According to HSE, Ge on Ga's site next to O on N's site in wurtzite GaN (P63mc) (in its lowest form at each charge) (remark: not checked against measurements) has a lowest principal value of the elastic dipole (positive if it expands the crystal) (charge 0) of 1.2 eV, a middle principal value of the elastic dipole (positive if it expands the crystal) (charge 0) of 2.3 eV and a highest principal value of the elastic dipole (positive if it expands the crystal) (charge 0) of 13.1 eV. At the PBEsol on r²SCAN+rVV10 geometries level, rutile TiO2 with 1 Zr for Ti in 8 formula units ((110) film at -2% biaxial strain, space group Imm2, the ideal rutile cell's axes a ≤ b) (remark: this method missed its lab check; for one orientation of the dopants) shows an optical permittivity along a of 6.87, an optical permittivity along b of 6.87 and an optical permittivity along c of 8.12. According to r²SCAN+SOC + Boltzmann transport with a constant relaxation time, 1T-Ta₂CS₂ (r2SCAN structure) (remark: the same calculation in r2SCAN missed its lab check on Hall coefficients for a constant mean free path; without dispersion, so weakly bound layers or chains may lie too far apart; the mean Hall coefficient's sign depends on the scattering that is assumed; so anisotropic that a polycrystal's value can lie far from the mean; numerically unsure, as it hardly conducts in one direction) has an ordinary weak-field Hall coefficient at 295 K (negative if electron-like) (field along a) of 2.61 ×10⁻¹⁰ m³/C, an ordinary weak-field Hall coefficient at 295 K (negative if electron-like) (field along c) of -1.91 ×10⁻¹⁰ m³/C and an ordinary weak-field Hall coefficient at 295 K (negative if electron-like) (averaged over directions) of 1.10 ×10⁻¹⁰ m³/C. According to r²SCAN+rVV10 on rev-vdW-DF2 geometries, one Re atom on free-standing monolayer 1H-TaS2 with two S vacancies, one in each face and as close as they can be (remark: this method missed its lab check; a second code binds it more weakly; noisy, as this method makes the sheet falsely magnetic) has a binding energy (at its deepest site, against the free atom, positive if bound) of 6.77 eV and an energy relative to the free atom (at the transition state for passing through) of -4.31 eV. At the harmonic transition-state theory on RPBE//rev-vdW-DF2 level, NH₃* dissociation to NH₂* and H* on the Ru(0001) surface at a Cp precoverage of 1.3 nm⁻² (1.59 nm² cell) (remark: any barrier to entering the layer is left out) shows a log10 of the reaction probability per collision from the gas (300 °C, if the layer doesn't block it) of -8.8. According to transition-state theory on ωB97M-V//r²SCAN+rVV10, the reaction butanal → C4H8O(CH3)* (in which the surface's Si-C bond parts, with what it took from the surface in brackets) on methyl-terminated amorphous SiO₂ with residual OH (2.8 Si-CH₃ and 1.4 OH per nm²), a model of SiOCH (1.45 nm² cell, gas at 10 Pa) (remark: r2SCAN+rVV10 missed its lab check on sticking probabilities; one patch of a glass that a learned potential made; the slab may have a lower form; with estimated vibrations) has a log10 of the net rate per site in s⁻¹, ignoring competing reactions (150 °C) of -25.5, a log10 of the net rate per site in s⁻¹, ignoring competing reactions (250 °C) of -20.8, a log10 of the net rate per site in s⁻¹, ignoring competing reactions (350 °C) of -17.6 and a log10 of the net rate per site in s⁻¹, ignoring competing reactions (450 °C) of -15.3. According to harmonic transition-state theory on optB88-vdW//rev-vdW-DF2, the reaction of adsorbed NH₃ with adsorbed O to form adsorbed NH₂ and adsorbed OH on the Si-terminated (111) surface of TiSi₂ in the C54 structure (remark: the same calculation in rev-vdW-DF2 missed its lab check on barriers) has a log10 of the forward rate constant in s⁻¹ (200 °C, per site at unit coverages) of 7.2, a log10 of the forward rate constant in s⁻¹ (300 °C, per site at unit coverages) of 8.1, a log10 of the forward rate constant in s⁻¹ (400 °C, per site at unit coverages) of 8.7 and a log10 of the backward rate constant in s⁻¹ (300 °C, per site at unit coverages) of 10.3. According to HSE06 (partly with r²SCAN force constants) + T-matrix and Boltzmann transport, Sc on Ga's site in ZnInGaO4 (R3m) (ordered model, neutral, averaged over directions) (remark: the same calculation in r2SCAN missed its lab check; the real, disordered material conducts heat much less well) has a lattice thermal conductivity at 300 K (1e17 defects/cm³) of 25.4 W/(m K), a lattice thermal conductivity at 300 K (1e18 defects/cm³) of 25.4 W/(m K), a lattice thermal conductivity at 300 K (1e19 defects/cm³) of 25.3 W/(m K), a lattice thermal conductivity at 300 K (1e20 defects/cm³) of 24.9 W/(m K) and a lattice thermal conductivity at 300 K (1e21 defects/cm³) of 21.6 W/(m K). At the harmonic transition-state theory on rev-vdW-DF2 level, the elementary step Al(C₂H₅)₂* → Al(C₂H₅)* + C₂H₅* on θ-CuAl₂(001) with Al termination (remark: this method missed its lab check on barriers) shows a log10 of the forward rate constant in s⁻¹ (200 °C) of 11.5, a log10 of the forward rate constant in s⁻¹ (300 °C) of 11.7, a log10 of the forward rate constant in s⁻¹ (400 °C) of 11.8 and a log10 of the backward rate constant in s⁻¹ (300 °C, per site at unit coverages) of 9.3. According to rev-vdW-DF2, Mo(110) with adsorbed CH₂CO (remark: this method missed its lab check) has an adsorption energy (negative if bound) of -2.82 eV and a formation energy (against CH4(g), H2O(g) and H2(g)) of 1.04 eV. At the r²SCAN-D4//PBE0-D3(BJ) level, the gas-phase reaction [Y(SMe)3]2 → 2 Y(SMe)3 (remark: not checked against measurements) shows a dissociation enthalpy at 298 K of 292.6 kJ/mol. According to ωB97M-V/C-PCM//B3LYP-D4 with no outer waters, [Zn(H₂O)₆]²⁺ + H₂P₂O₇²⁻ = [Zn(H₂P₂O₇)(H₂O)₄] + 2 H₂O (aqueous) (ligand, in any protonation state: pyrophosphate) (remark: the same calculation in ωB97M-V/SMD missed its lab check) has a log10 of the binding constant at 25 °C of 17.9.